Calculations on YHfInAl in P4mm with MS-B86bl (remark: doubtful) yield an average electron speed at the Fermi level of 3.386 10⁵ m/s.
With PBEsol+U, we obtain for CdZn4Se2Te3 in R3m (on the lattice of CdZn4S2Te3) a theoretical band gap of 0.91 eV.
Calculations on orthorhombic HgCdSe2 in Pmc21 with Stillinger-Weber (force field) yield a softest optical mode frequency at q = 0 (negative if unstable) of 52.53 cm^-1.
With M06-SX, we obtain for hexagonal ScHf5 in P-62m a theoretical band gap of 0.00 eV.